Simulation summary

HfZrSi2O8 [P1]
functional: MACE-MPA-0 (machine-learned potential)
ΔHf: -3.1 eV atom⁻¹